Computed values

| Compound | Symmetry | System | Method | Remark | Result |
|---|---|---|---|---|---|
| Al2BAs3 | P3m1 | Te substituting for As (next to 1 B), 1 in 12 | r²SCAN+D3(BJ) | - | calculated largest gap near EF 0.665 eV; calculated HOMO-LUMO gap 0.000 eV |
| PtNiGeSi | P21/m | - | LDA | doubtful: it includes the strain energy of another functional's geometry | ΔEf -0.6 eV atom⁻¹ |
| SnP₂S₆ | No. 146 | nanosheet, 2 layers | optB88-vdW | - | electron affinity 5.0 eV |
| K2HgO2 | I4/mmm | (100) surface, 5.8 Å film | HSE06@PBE | - | VBM depth below vacuum 4.3 eV |